## K$_2$ClI [R-3m]
DFT-PBE results
remark: doubtful
hole mass (harmonic mean over directions): 1.332 m_e

## WSSe, sheet, two layers, turned 180°, Se over W
DFT (LDA) results
remark: doubtful
electron affinity: 4.79 eV

## ScBiSe$_2$Te, ultrathin sheet
hybrid DFT (HSE06) results
calculated band gap: 2.02 eV

## CaZrIr$_4$ [F-43m], superlattice period 1 + 1
PET-OMAD-S (machine-learned potential) results
elastic Debye temperature: 318.2 K

## Bi$_2$SeTe$_2$, ultrathin sheet
DFT (r2SCAN) results
remark: doubtful
ionization potential: 6.09 eV

## Nb$_6$InPt [Pm-3], superlattice period 1 + 1
DFT (LDA) results
remark: doubtful: it includes the strain energy of another functional's geometry
formation energy: -0.20 eV/atom

## cobalt chloride, ultrathin sheet, 2L, parallel orientation, Cl eclipsing Cl
LDA+U results
largest spin moment on one atom: 2.640 μB

## 2H-silver cobalt oxide [P6$_3$/mmc]
DFT-PBEsol results
lattice constant a: 2.841 Å
lattice constant c: 12.26 Å
density: 7.705 g/cm³
mean distance to the nearest neighbour: 1.950 Å
mean distance from Co to its 6 nearest neighbours: 1.894 Å